formula  symmetry  theory  electronic density of states near the Fermi level (within about 0.4 eV) [states/eV per atom]
S<sub>4</sub>Sc<sub>6</sub>Te  C2/m  HISS  0.391